Calculated properties

Crystal & Space group & Functional & Remark & Mixing energy relative to Ag and Fe in the Fm$\bar{3}$m structure [meV/atom] \\
\hline
Fe3Ag & Pm-3m & r²SCAN & doubtful: it includes the strain energy of another functional's geometry & -228.2 \\